RPBE on PBEsol geometries run on Zr [P63/mmc], Ir on Zr's site at the prismatic ⟨a⟩ edge dislocation, Burgers vector 1/3⟨11-20⟩, line along [0001], glide plane (1-100), one defect per 10.2 Å of line (remark: the same calculation in r2SCAN missed its lab check in other metals) finished: dislocation binding energy Eb (Eb > 0 means attraction) = 1.37 eV
binary-encounter-Bethe (BEB) theory on G0W0 levels//ωB97X-D3(BJ) run on gaseous GeMeI, name: iodo(methyl)germanium (remark: not checked against measurements) finished: Maxwellian electron-impact ionization rate coefficient at Te = 2 eV = 8.3e-16 m³/s, Maxwellian electron-impact ionization rate coefficient at Te = 3 eV = 5.4e-15 m³/s, Maxwellian electron-impact ionization rate coefficient at Te = 5 eV = 2.8e-14 m³/s, Maxwellian electron-impact ionization rate coefficient at Te = 10 eV = 1.2e-13 m³/s
r2SCAN run on amorphous Ga-Zn mixed oxide with a molar Ga-to-Zn ratio of 1:2, O atom (bonded to 1 Ga and 2 Zn; 3.10 Å from the defect) at an O vacancy (charge 0; the missing O was bonded to 1 Ga and 3 Zn; nearest metals Zn at 1.4 Å, Ga at 1.7 Å, Zn at 1.9 Å, Zn at 2.4 Å and Zn at 3.4 Å) (remark: not checked against measurements; a learned potential made the glass; with the core hole its sign may differ) finished: initial-state O 1s core-level binding energy shift relative to the O average in the defect-free film = 0.15 eV, initial-state contribution to the O 1s binding energy shift, referenced to the same atom with no defect present = -0.13 eV
binary-encounter-Bethe (BEB) theory on G0W0 levels//ωB97X-D3(BJ) run on gaseous PMe2(SiMe3), name: dimethyl(trimethylsilyl)phosphine (remark: not checked against measurements) finished: position of the maximum in the electron ionisation cross-section = 66 eV